pristine ruthenium (0001) substrate, surface Ru atom (bonded to H and 9 Ru, and to C of the adsorbate; level with the adsorbate-free surface's top heavy atom) beside the adsorbed product of the step AlMe3 → AlMe2* + Me*, 0.99 nm⁻² coverage / r2SCAN+rVV10 (remark: the product may have lower forms) / bond length Ru-H 1.89 Å / shortest bond length Ru-Ru 2.59 Å / longest bond length Ru-Ru 2.74 Å / bond length Ru-C (to the adsorbate) 2.36 Å